- Ca3MnO4 [C2/m]: PBEsol maximum site-projected spin moment 4.313 Bohr magnetons
- Hf2Pt2Se3S5, sheet: AM05 ionization potential 5.60 eV
- BeCe2As2Te [P-6m2], under 1.5 GPa: RPBE+D3 (remark: doubtful) DOS within ~0.2 eV of EF 1.936 states/eV per atom, spin polarization P close to the Fermi level 97.82 %
- Ga3As2Sb [Imm2]: r²SCAN atomic volume 24.7 Å3/atom
- CoNiAl2 [P4/mmm]: MACE-MPA-0 (machine-learned potential) atomic volume 11.8 Å3/atom
- Pt6ZnSn [P4/mmm]: PET-OMat-S (machine-learned potential) VRH shear modulus G 52.53 GPa, Young's modulus (Voigt–Reuss–Hill average) 144.8 GPa, elastic constant C11 281.3 GPa, elastic constant C12 139.8 GPa, elastic constant C13 176.4 GPa, elastic constant C33 239.7 GPa
- Ag5InAsO6 [P312]: LDA (remark: doubtful: it includes the strain energy of another functional's geometry) heat of formation -0.78 eV atom⁻¹
- RuWO5 [Amm2], +0.75% biaxial strain in the (100) plane: PBEsol lattice parameter along the a axis 3.724 Å, b 3.933 Å, unit cell dimension c 12.37 Å, D_calc 6.688 g cm⁻³, average nearest-neighbor distance 1.883 Å, shortest O–neighbor distance in the first coordination shell 1.794 Å